With DFT (r2SCAN), we obtain for the Zr vacancy (V_Zr) in zircon-type O4SiZr (μ_tot(q = +1) = 1 μB, μ_tot(q = 0) = 0 μB) (remark: the spin is unsure) a ΔQ in the one-dimensional configuration coordinate diagram (+1/0) of 1.87 amu^½ Å and a largest single-atom relaxation between charge states +1 and 0 of 0.15 Å.
With DFT (r2SCAN), we obtain for Ge on Y's site in cubic Y2O3 (space group Ia-3) (on the Y site with 6 O neighbours at a mean 2.28 Å, net spin 1 μB at charge 0 and 0 μB at charge -1) (remark: one charge is never the lowest (negative U)) a ΔQ in the one-dimensional configuration coordinate diagram (0/-1) of 5.19 amu^½ Å and a largest single-atom relaxation between charge states 0 and -1 of 0.62 Å.
With DD-r²SCAN, we obtain for interstitial Pt (Pt_i) in cubic AsGa (μ_tot(q = +1) = 1 μB, μ_tot(q = 0) = 0 μB) a ΔQ in the one-dimensional configuration coordinate diagram (+1/0) of 5.37 amu^½ Å and a largest single-atom relaxation between charge states +1 and 0 of 0.29 Å.
With HISS, we obtain for a substitutional Mo impurity at the Ga site (Mo_Ga) in beta-Ga2O3 (space group #12) (Ga site surrounded by 6 O atoms averaging 2.00 Å away, m_tot(q = +1) = 2 μB, m_tot(q = 0) = 3 μB) a ΔQ in the one-dimensional configuration coordinate diagram (+1/0) of 1.47 amu^½ Å and a largest single-atom relaxation between charge states +1 and 0 of 0.11 Å.